DFT results

Formula, Theory, Remark, Terrace hopping rate per path at 25 °C [s⁻¹], Terrace hopping rate per path at 100 °C [s⁻¹], Terrace hopping rate per path at 250 °C [s⁻¹], Terrace hopping rate per path at 400 °C [s⁻¹]
a single Hf adatom at an A step (with a square microfacet) of Rh(111), transition-state theory on r2SCAN+rVV10 with PBEsol's prefactor, this method missed its lab check on barriers; the slab's magnetism may be an artefact, 1.1e+07, 1.2e+08, 1.9e+09, 8.9e+09